Calculated properties

DFT (r2SCAN) gives the (001) surface of LiZnAlSb2 (P-4m2) a γ_surf of 0.61 J m⁻².

r2SCAN+rVV10 predicts that β-Si3N4 (P6_3/m, no. 176) has a magnetization M of 0.00 μB per atom.